DFT results

Compound & Space group & System & Method & Remark & Result \\
\hline
YCuAsP & P4/nmm, no. 129 & (100)-oriented surface, film 5.7 angstroms in thickness & GGA-PBEsol & - & surface energy 1.5 J/m^2 \\
SnSi2 & I4/mmm, no. 139 & - & PET-OMat-S (machine-learned potential) & - & volume 20 Å^3/atom \\
Na4SiGeSO5 & Cm, no. 8 & - & GGA-PBE & - & me* 0.45 m0 \\
WN & P63mc & neutral C interstitial, 36-atom cell & GGA-PBE & - & density of states N(E) averaged over approximately EF ± 0.4 eV 0.530 states/eV per atom \\
CuInTe2 & P-4m2, no. 115 & isolated sheet, 1L & PBE+D3(BJ) & - & E_vac − E_CBM 3.7 eV \\
Al3PAs2 & P3m1 & Te substituting for P, under +1.2% of biaxial strain in the (0001) plane ({111} on the underlying cubic axes), 1 in 4 & GGA-PBEsol & doubtful & total magnetization of the cell 0.109 μB; largest local spin magnetic moment μ_spin 0.002 μB \\
WMoSe4 & Pmma, no. 51 & isolated sheet, 4-layer stack & r²SCAN+rVV10 & - & E_vac − E_CBM 4.1 eV \\
MoSTe & P-3m1, no. 164 & neutral point defect Mo_{Te}, +3% biaxial epitaxial strain on (0001) (ordered-phase indexing), 24-atom simulation cell, elemental phases as reference & AM05 & doubtful: it includes the strain energy of another functional's geometry & E_form 4.4 eV \\
BN & - & isolated sheet & HSE06@PBE & - & VBM depth below vacuum 6.7 eV \\
HfSiO4 & I4_1/amd, no. 141 & (110)-oriented surface, film 11.6 angstroms in thickness & GGA-PBEsol & - & VBM depth below vacuum 7.9 eV \\
Sc3InN4 & C2/m & Al substituting for In, 1 in 6 & rev-vdW-DF2 & doubtful: it includes the strain energy of another functional's geometry & ΔE_sub -2.6 eV \\
VSn3O8 & Immm, no. 71 & - & LDA & - & volume 12 Å^3/atom \\
fluorite-type LaH2 & Fm-3m & neutral La vacancy, 48-atom cell & GGA-PBEsol & - & density of states N(E) averaged over approximately EF ± 0.4 eV 0.294 states/eV per atom \\
Ti2CdPb & Pmmm, no. 47 & point defect Mg_{Cd}, 1-in-8 replacement & GGA-PBE & - & a-axis length 3.079 Å; b-axis length 4.252 Å; c lattice constant 6.071 Å; average bond length at the dopant site (12 nearest neighbors) 3.017 Å; lattice volume change on a per-atom basis -0.034 % \\
W2Mo3S3Se7 & Cm, no. 8 & isolated sheet, 2-layer stack & rVV10 & doubtful & E_vac − E_CBM 4.3 eV \\
TiSn3S7Se & - & neutral Se-on-S antisite (site 3 of 5) in a sheet, 36-atom cell & HSE03 & - & calculated maximum bandgap in the neighbourhood of the Fermi energy 1.109 eV; calculated highest occupied to lowest unoccupied eigenvalue gap 1.109 eV \\
GaAlAsSb & R3m, no. 160 & neutral point defect Va_{As}, cell size N_atoms = 28 & GGA-PBE & - & mean radial shift ⟨Δr⟩ of the defect's first neighbours (negative if inward) -0.181 Å; displacement d_max of the most displaced host atom 0.846 Å \\
Ni2AuSn & Cmcm, no. 63 & - & GGA-PBEsol & without LO-TO splitting & highest-frequency Γ mode without LO–TO splitting 233 cm⁻¹ \\
CdHgSSe & R3m, no. 160 & neutral point defect Va_{Se}, 28-atom host supercell, chemical potentials taken from the elemental phases & PET-OMAD-S (machine-learned potential) & - & E_form 1.4 eV \\
Hf2ZrS6 & R-3 & sheet, 1 layer & LDA & - & VBM depth below vacuum 6.4 eV \\
Hf6Al2CN & C2/m & - & GGA-PBEsol & - & density of states N(E) averaged over approximately EF ± 0.4 eV 0.531 states/eV per atom; Voigt–Reuss–Hill shear modulus 103.6 GPa; E_VRH 254.2 GPa; highest Γ-point phonon frequency of the simulation cell 614.1 cm⁻¹; Hf3AlN–Hf3AlC mixing energy (Cmcm endmembers as reference) -0.953 meV per atom; Poisson's ratio from the Hill-averaged bulk and shear moduli 0.227 \\
TaWCO & P3m1 & (11-20) surface, 4.5 Å film & GGA-PBE & - & mean nearest-neighbour (NN) spacing 1.967 Å; film thickness t from the outermost nuclear positions 4.755 Å; minimum distance between any two atoms 1.927 Å \\
cubic BAs & F-43m & (110) surface, 16.9 Å film & GGA-PBEsol & - & surface energy 1.7 J/m^2 \\
CoCuSi4 & R-3m, no. 166 & point defect As_{Si} (10-fold site), biaxially strained by +4.5% in the (0001) plane ({111} in cubic notation), substituted fraction 1/16 & GGA-PBE & - & density of states N(E) averaged over approximately EF ± 0.4 eV 0.338 states/eV per atom \\